Computed values

MgV4O9 [No. 85] was studied in r2SCAN+U, where its crystal density equals 3.84 g cm⁻³ and its energy relative to the most stable decomposition products equals 57 meV/atom.